DFT results

rVV10 predicts that Te4 Ti3 Zr3 (space group Amm2, No. 38) (-1% uniaxial strain along [100]) has an energy relative to the unstrained structure of 1.244 meV atom⁻¹ and an applied uniaxial stress (σ > 0 for tension) of -1.558 GPa.
PET-OMAD-S (machine-learned potential) gives BaAgZn2Ga (space group Imm2) (at 3 GPa) a volume of 20.8 Å³ per atom.